{"formula": "MgZnO2", "sg": "P-4m2", "case": "-1.6% biaxial strain in the (100) plane", "xc": "PET-OMat-S+D3(BJ) (machine-learned potential)", "V/N [Å³/atom]": 11.8}
{"formula": "LiZnN", "sg": "F4̄3m", "case": "under 10 GPa", "xc": "DFT (PBEsol)", "softest optical mode frequency at q = 0 (negative if unstable) [cm-1]": 388.2, "mean κ_lat (T = 300 K) [W/(m K)]": 22.81, "average κ_L at 300 K (isotopically pure) [W/(m K)]": 29.54}
{"formula": "rock salt BaSe", "case": "+1% (001) biaxial strain", "xc": "GW (G₀W₀@PBE)", "theoretical bandgap energy [eV]": 3.03, "observed": "unstrained BaSe (NaCl type, Fm-3m): band gap = 3.42 eV (single crystal, 2 K, indirect, X conduction band to Γ valence band)"}
{"formula": "NbTiCN", "sg": "P3m1", "xc": "DFT (PBEsol)", "stiffness matrix element C13 [GPa]": 108.2, "stiffness matrix element C33 [GPa]": 733.6, "stiffness matrix element C44 [GPa]": 52.36, "isotropically averaged Drude plasma energy [eV]": 3.771, "in-plane Drude plasma frequency [eV]": 4.082, "ω_p ∥ c [eV]": 3.052}